First-principles data

| Crystal | Symmetry | Method | Remark | net magnetization [μ_B/atom] |
|---|---|---|---|---|
| Sr$_{3}$Ag$_{4}$Al$_{4}$ | Immm, #71 | r²SCAN | - | 0.0 |
| M-fergusonite LuNbO$_{4}$ | - | HSE06 | - | 0.0 |
| Ag$_{16}$Cd$_{7}$TcSi$_{8}$O$_{32}$ | P1, #1 | HSEsol | the magnetic order is undecided | 0.0 |
| K$_{2}$Ni$_{3}$F$_{8}$ | R$\bar{3}$m, #166 | r2SCAN+U | the magnetic order is undecided | 0.5 |
| IrAsSe | P2$_{1}$3, #198 | r2SCANh | - | 0.0 |
| GeNbTe6 | Pm | r2SCAN+rVV10 | - | 0.0 |
| Hg$_{2}$InSb$_{5}$ | Cm, #8 | r2SCAN+rVV10 | - | 0.0 |
| Y2FeGe4 | Amm2 | r²SCAN | - | 0.0 |
| Mn2Ni2GeSi | Pmc21 | r²SCAN | - | 1.1 |
| Sc$_{6}$CdTe$_{2}$ | P$\bar{6}$2m, #189 | r2SCAN+rVV10 | - | 0.0 |
| ZrGa$_{3}$ | I4/mmm, #139 | r²SCAN | - | 0.0 |
| Sc$_{4}$HfN$_{4}$ | I4/m, #87 | r2SCAN+rVV10 | - | 0.0 |
| LaRh$_{6}$Sb$_{4}$ | P$\bar{6}$m2, #187 | r²SCAN | - | 0.0 |
| RbTlSe$_{3}$ | P2$_{1}$/c, #14 | r²SCAN | - | 0.0 |
| Ta2Al4C5 | R-3m | r²SCAN | - | 0.0 |
| Ca$_{23}$PdSn$_{4}$O$_{32}$ | Cmmm, #65 | r2SCANh | the magnetic order is undecided | 0.0 |